DFT results

When a (100)-oriented surface of WAs2 (#12) (12.0 Å film) is calculated with WC (remark: doubtful: it includes the strain energy of another functional's geometry), the surface energy is 1.41 J/m². We ran DFT-PBE on a (11-20)-oriented surface of rhombohedral Sb (#166) (13.1 Å film) and found that its surface energy is 0.40 J/m². When a (110)-oriented surface of zircon-type LuVO4 (#141) (10.0 Å film) is calculated with BLYP (remark: doubtful: it includes the strain energy of another functional's geometry), the surface energy is 0.67 J/m². When a (110)-oriented surface of Na4H3F (#123) (7.1 Å film) is calculated with PET-OMat-S (machine-learned potential), the surface energy is 0.21 J/m². We ran DFT-PBEsol on the (101) surface of NiS (P42/mmc) (8.5 Å film) and found that its surface energy is 0.74 J/m². We ran DFT-r2SCAN on a (010)-oriented surface of Sb4Se3Te3 (#12) (4.1 Å film) (remark: doubtful: it includes the strain energy of another functional's geometry) and found that its surface energy is 0.11 J/m². We ran DFT-PBE on a (100)-oriented surface of BaMgGe (#129) (9.3 Å film) (remark: doubtful: it includes the strain energy of another functional's geometry) and found that its surface energy is 0.72 J/m². When a (010)-oriented surface of TaW2Mo2 (#42) (6.8 Å film) is calculated with PET-OMAD-S (machine-learned potential), the surface energy is 3.16 J/m². We ran MACE-MPA-0 (machine-learned potential) on the (11-20) surface of CoAl (R-3m) (6.7 Å film) and found that its surface energy is 1.85 J/m². When the (11-20) surface of GaAl4Sb5 (R3m) (4.4 Å film) is calculated with DFT (LDA) (remark: doubtful: it includes the strain energy of another functional's geometry), the surface energy is 0.61 J/m². We ran PET-MAD-S 1.6 (machine-learned potential) on the (111) surface of cubic BaCl2 (Fm-3m) (16.7 Å film) and found that its surface energy is 0.23 J/m². We ran DFT-PBE on a (11-20)-oriented surface of Mg3ZnO4 (#166) (6.0 Å film) and found that its surface energy is 1.85 J/m². When a (100)-oriented surface of Ta2W (#69) (6.4 Å film) is calculated with DFT (LDA) (remark: doubtful: it includes the strain energy of another functional's geometry), the surface energy is 3.91 J/m². We ran DFT-PBE on the (11-20) surface of Li5Al4 (P-3m1) (8.9 Å film) and found that its surface energy is 0.84 J/m². When a (111)-oriented surface of Cs2IrCl6 (#225) (5.8 Å film) is calculated with DFT-PBEsol, the surface energy is 0.08 J/m². We ran DFT-PBE on the (11-20) surface of alpha-Ta2C (P-3m1) (4.6 Å film) (remark: doubtful: it includes the strain energy of another functional's geometry) and found that its surface energy is 3.48 J/m². We ran DFT-PBEsol on a (010)-oriented surface of In2AlGaP4 (#8) (10.1 Å film) (remark: doubtful: it includes the strain energy of another functional's geometry) and found that its surface energy is 0.79 J/m². When a (100)-oriented surface of CoNiGeSi (#4) (4.5 Å film) is calculated with DFT-PBE, the surface energy is 0.95 J/m². When a (111)-oriented surface of Au (#225) (4.7 Å film) is calculated with EAM (force field), the surface energy is 0.75 J/m². In the lab, Au (Fm-3m) shows a mean surface energy of 1.41 J/m² (at melting point, in vacuum, zero creep). We ran DFT-PBEsol on a (010)-oriented surface of Ni2AlAs (#26) (5.6 Å film) and found that its surface energy is 1.07 J/m². We ran DFT-PBE on the (110) surface of chalcopyrite CuGaSe2 (I-42d) (7.9 Å film) (remark: doubtful: it includes the strain energy of another functional's geometry) and found that its surface energy is 0.31 J/m². We ran TPSS on a (100)-oriented surface of RuAl2 (#139) (9.5 Å film) (remark: doubtful: it includes the strain energy of another functional's geometry) and found that its surface energy is 2.72 J/m². We ran PBEsol+D3(BJ) on a (001)-oriented surface of B20 AuBe (9.3 Å film) (remark: doubtful: it includes the strain energy of another functional's geometry) and found that its surface energy is 2.34 J/m². When the (010) surface of SrZn2Si2 (Imm2) (4.4 Å film) is calculated with DFT-PBEsol, the surface energy is 1.04 J/m².